Simulation summary

With HSE06 hybrid DFT, we obtain for the Si_Al-V_Al associate in alpha-aluminium oxide [R-3c] (charge 0, spin 1, about C1 symmetry, nucleus: Al with 6 O at 1.84 to 1.99 Å, 1.87 Å from the atom with the most spin, mean of 2 alike) (remark: the isotropic part lacks core polarization) a smallest-magnitude principal value of the ²⁷Al hyperfine tensor of -8.40 MHz, an aluminum-27 A-tensor principal value ranked second by magnitude of -10.2 MHz and a largest-magnitude principal value of the ²⁷Al hyperfine tensor of -10.5 MHz.
With HSE06 hybrid DFT, we obtain for Si_N in wurtzite aluminium nitride [P6_3mc] (charge 0, spin 1/2, about C1 symmetry, nucleus: Al with 3 N at 1.86 to 1.89 Å and 1 Si at 2.27 Å, 2.27 Å from the atom with the most spin) (remark: the isotropic part lacks core polarization) a smallest-magnitude principal value of the ²⁷Al hyperfine tensor of 87.8 MHz, an aluminum-27 A-tensor principal value ranked second by magnitude of 89.0 MHz and a largest-magnitude principal value of the ²⁷Al hyperfine tensor of 143 MHz.